Computed values

1. layered hexagonal (held flat) AlN with Be on 4.17% of the cation sites and Zr on 4.17% of the cation sites, stress-free, one quasi-random Al44Be2Zr2N48 cell: HSE06 on r2SCAN+rVV10 geometries (remark: not checked against measurements) VBM position with the wurtzite VBM as zero, anion-aligned 1.17 eV, CBO with respect to the wurtzite phase (anion-aligned, positive if higher than in wurtzite) 0.03 eV
2. Ge(110) with a full layer of H, one on each top Ge atom, etch step (*Ge)(*GeH)GeH2 + H(g) → (*GeH)GeH3 + *Ge• (H• breaking the Ge-Ge back bond; once the site has reacted with 1 H2), 1.36 nm² cell: RPBE//r2SCAN+rVV10 (remark: not checked against measurements) reaction energy from the separated reactants to the product -1.64 eV
3. amorphous oxide of In and Zn in the atomic ratio 1:3, Zn atom (bonded to 4 O at 1.87 to 2.10 Å), defect-free, quenched sample 6: r2SCAN with semicore states (remark: such values missed their lab check; a learned potential made the glass) zinc-67 quadrupolar coupling C_Q 31.0 MHz
4. a shorted capacitor of tetragonal (P4mm) KNbO3 (001) between VN(001) electrodes, 16 cation planes thick, ending in NbO2 below and KO above, rock-salt VN strained to fit the film, started as one domain, polarized away from the top interface: RPBE on r2SCAN+rVV10 geometries (remark: not checked against measurements; sensitive to the k-mesh; carriers spilled into the film in r2SCAN+rVV10, so barriers and fields reflect a pinned band edge, not the interface) E$_{⊥}$ in the film (normal to the film plane, negative if opposing P) 0.7 MV/cm
5. amorphous In-Ga-Zn-O (In:Ga:Zn = 10:1:1), O atom (bonded to 3 In and 1 Ga; 3.86 Å from the defect) at an O vacancy (charge +2; the missing O was bonded to 2 In and 1 Zn; nearest metals Zn at 1.9 Å, In at 2.2 Å, In at 2.3 Å, In at 3.2 Å and In at 3.5 Å): r2SCAN (remark: not checked against measurements; a learned potential made the glass; without the cell's charged background, about 0.2 eV higher per unit of positive charge; with the core hole its sign may differ) ΔE$_{B}$(O 1s, initial state) with respect to the pristine-film O average 1.07 eV, ΔE$_{B}$(O 1s, initial state) with respect to the same site in the defect-free cell 0.60 eV
6. OH-terminated α-cristobalite SiO$_{2}$(101) with 4.9 single Si-OH groups per nm², band of the Y-O stretch of OH bonded to Y (one mode per cell) at the reacting site before the step Y-O-H* + HfCl4 → Y-O-HfCl3* + HCl (earlier: YCp3 binds at O-H and loses Cp as CpH, then H2O replaces the grafted group's Cp with OH, releasing CpH (twice)), 1.6 nm² cell: PBEsol (remark: not checked against measurements; one OH had gained or lost an atom beforehand, which the equation doesn't show; less sure, as it couples to atoms that were held) surface-normal component of the infrared intensity per cell 110 km/mol
7. RuOF$_{4}$(ads) → RuOF$_{3}$(ads) + F(ads) on Ru(0001) at a B precoverage of 23.6 nm⁻², 1.02 nm² cell: harmonic transition-state theory on RPBE//rev-vdW-DF2 (remark: it may split as it lands; the layer has a lower arrangement that the search missed; the search may have missed a lower arrangement of the layer; may be too fast, as any rise to the separated fragments isn't counted) log10 of the rate constant of the forward reaction in s⁻¹ at 200 °C 8.2, log10 of the rate constant of the forward reaction in s⁻¹ at 300 °C 8.9, log10 of the rate constant of the forward reaction in s⁻¹ at 400 °C 9.4
8. amorphous In-Ga-Zn oxide (In:Ga:Zn = 3:1:2), O atom (bonded to 1 In, 1 Ga and 1 Zn; 3.92 Å from the defect) at an O vacancy with one H 4.4 Å away (charge -1; as H on metal; the missing O was bonded to 3 In; the metals nearest to the vacant site are In at 1.5 Å, In at 2.2 Å, Ga at 2.5 Å, In at 2.7 Å and In at 3.5 Å): r2SCAN (remark: such values missed their lab check; a learned potential made the glass; it may ionize in a larger cell; metals trap two of the electrons, and in HSE06 such forms are almost never as stable as charge +1; includes a lasting rearrangement of the glass) ¹⁷O quadrupole coupling C_Q (eQV_zz/h) 5.21 MHz, EFG tensor asymmetry 0.66
9. cobalt monosilicide (space group P2$_{1}$3), self-supporting film (orientation (110), thickness 0.62 nm), 12 atomic layers, both faces Si-terminated and cut 0.58 Å above the next Co/Si layer, with 3.7 O atoms/nm² adsorbed in an ordered layer on the top face: r2SCAN (remark: magnetic here, unlike the bulk, perhaps spuriously) adsorbate height h_O measured from the film's topmost atom 0.93 Å, minimum distance between adsorbed O and its nearest Si neighbor 1.59 Å, minimum distance between adsorbed O and its nearest Co neighbor 1.95 Å
10. gas-phase Ir(hfac)(CO)$_{2}$ + SiH$_{4}$ oxidative addition yielding IrH(SiH$_{3}$)(hfac)(CO)$_{2}$, hfac: hexafluoroacetylacetonate: PW6B95-D3(BJ)//ωB97X-D3(BJ) (remark: the same calculation in ωB97M-V missed its lab check on transition metals' reaction enthalpies) reaction enthalpy ΔH$_{r}$ (298 K) -25.0 kJ mol⁻¹
11. thermal ALD of NiSi on Ni/Si-terminated NiSi(010) (axes b < a < c) from Ni(dmap)2, then Si2H6, doses: 10 Pa for 2 s then 100 Pa for 10 s, with 5 s purges, dmap: 1-dimethylamino-2-propoxide: a mean-field microkinetic model on optB88-vdW//rev-vdW-DF2 (worse than guessing on published processes) (remark: this model missed its lab check; growth from the precursor alone may be false; the precursor already loosens a ligand as it lands; the model has no sink for the precursor's carbon, so any that stays limits growth; saturation is unsure, as dense layers rebuild the surface; self-limited growth, off the film's composition, with solid SiO2 favoured; the amount may depend on the film's assumed reach; not yet steady) net Ni deposition per ALD cycle at 100 °C 18 atoms/nm², net Si deposition per ALD cycle at 100 °C 36 atoms/nm²
12. the reactant complex of the gas-phase protolysis WBr5 + (CH3)3CNH2 → W((CH3)3CNH)Br4 + HBr, doublet: ωB97X-D3(BJ) relative entropy at 298 K and 1 bar (vs. separated reactants) -195.8 J/(mol K), Hirshfeld charge of the first reactant fragment -0.21 e, N$_{α}$ − N$_{β}$ on the first reactant fragment 0.98
13. the reaction Co(CO)3(NO)* → Co(CO)3* + NO* on Si-terminated CoSi2(111) precovered with 5.4 CH3 per nm², 1.12 nm² cell: r2SCAN+rVV10//rev-vdW-DF2 (remark: the same calculation in rev-vdW-DF2 missed its lab check on clean surfaces' barriers; the surface itself rearranges; the clean surface's value is doubtful; it binds differently on the clean surface) TS energy shift, covered minus clean surface, gas-referenced -0.77 eV
14. ordered Hf$_{0.5}$Zr$_{0.5}$O$_{2}$ (space group Pc), (Sc$_{\mathrm{Hf}}$–W$_{\mathrm{Hf}}$) defect complex, polar orthorhombic phase, Hf and Zr in alternate (001) planes, charge 0, spin 1/2, about C1 symmetry, nucleus: Sc with 7 O at 2.06 to 2.49 Å, part of the defect, 3.57 Å from the atom with the most spin: r2SCAN on HSE06 geometries (remark: not checked against measurements) e²qQ/h of ⁴⁵Sc -15.7 MHz
15. interstitial Mg in amorphous TiN, relaxed from the largest voids, mean over sites: RPBE on r2SCAN geometries (remark: not checked against measurements; a learned potential made the glass; an estimate, as the glass settled further at some sites) E$_{sol}$ (ref. bulk Mg) 0.36 eV
16. aluminum nitride, K$_{\mathrm{Al}}$ center, net spin 0 μB at charge +2 and 1 μB at charge +1: HISS (remark: the spin is unsure; may be a broken-symmetry spin state; such values missed their lab check) luminescence band width at 0 K for capture of an electron by the defect with charge +2 0.60 eV